Calculated properties

W4MoS6Te4, sheet
functional: r2SCAN
remark: doubtful
IP: 5.00 eV

In4PAs3 in Cm, (010) slab, 6.4 Å film
functional: r2SCAN
IP: 5.20 eV

Cs2IrOCl5 in Cmcm, (001) slab, 8.6 Å film
functional: r2SCAN
IP: 6.50 eV

Cs4KAu5 in P4/mmm, (110) surface, 11.7 Å film
functional: HSE06
IP: 3.25 eV

Ca2BN2Cl in Pnma, (001) slab, 13.4 Å film
functional: r2SCAN
IP: 2.83 eV

BeCdSe2 in I-42d, (110) slab, 6.0 Å film
functional: HSEsol
IP: 6.57 eV

SnGeSi in Imma, (010) slab, 8.4 Å film, hydrogen-capped
functional: r2SCAN
IP: 4.15 eV

CdAt2 in R-3m, sheet, 4 layers
functional: TASK
IP: 6.13 eV

FrGaS2 in C2/c, (001) slab, 10.9 Å film
functional: r2SCAN
IP: 5.46 eV

NaO2Cl in C2/c, (100) slab, 14.5 Å film
functional: LDA
IP: 5.31 eV

LaCu2InO4 in P-3m1, (11-20) slab, 5.4 Å film
functional: PBEsol
IP: 4.05 eV

Ca2Cu2AsSb in P-6m2, (11-20) slab, 8.6 Å film
functional: r²SCAN+rVV10
IP: 4.05 eV

PtSe in P42/m, (101) slab, 9.6 Å film
functional: LDA
IP: 5.61 eV

Nb3TeCl7 in P-3m1, sheet, 1 layer
functional: r²SCAN+D3(BJ)
remark: doubtful
IP: 5.68 eV

CaSnTeO6 in P312, (11-20) slab, 7.9 Å film
functional: HISS
IP: 8.67 eV

SrLaAgSTe2 in Cmcm, (010) slab, 14.4 Å film
functional: BEEF-vdW
IP: 4.12 eV

Ra2MgF6 in I4/mmm, (100) slab, 8.2 Å film
functional: HSE06
IP: 8.56 eV

Bi2Sb2Se3Te3, sheet
functional: PBEsol
IP: 5.33 eV

Ge5Si in P21/m, (010) slab, 8.0 Å film, hydrogen-capped
functional: LDA
IP: 4.58 eV

VOF in P41212, (001) slab, 9.1 Å film
functional: HSE12
remark: doubtful: this k-mesh is coarse for a metal
IP: 5.79 eV

BeHg3S4 in I-42m, (100) slab, 8.4 Å film
functional: r2SCAN
IP: 6.45 eV

Cd4HgS4Se in Imm2, (100) surface, 8.3 Å film
functional: r2SCAN
IP: 6.00 eV

KSnFBr2 in P21/m, sheet, 1 layer
functional: r²SCAN+D3(BJ)
IP: 6.14 eV

RbInP in C2/m, (010) slab, 10.4 Å film
functional: optB88-vdW
IP: 2.87 eV

Sc2PtSn in P21/m, (010) surface, 4.4 Å film
functional: r²SCAN+SOC
IP: 3.89 eV

SnInS2Br in P21/m, sheet, 2 layers
functional: r²SCAN+rVV10
IP: 6.41 eV

In2AlAs3 in C2, (100) slab, 6.3 Å film
functional: SOGGA
IP: 5.02 eV

MgCdI4 in P2/m, sheet, 2 layers
functional: PBEsol+D3(BJ)
IP: 6.34 eV

BaBiS2F in P4/nmm, (101) surface, 11.8 Å film
functional: r2SCAN
IP: 4.08 eV

LaBiO2Se in P21/m, (010) slab, 8.1 Å film
functional: HSE12s
IP: 4.81 eV

PbSnS2 in C2/m, (010) slab, 16.4 Å film
functional: WC
remark: doubtful: the cells may differ in a second way, such as a distortion that only some of them made, so their differences needn't come from the stated change
IP: 4.22 eV

MgCd2S3 in P-3m1, (10-10) slab, 6.5 Å film
functional: PBEsol
IP: 4.89 eV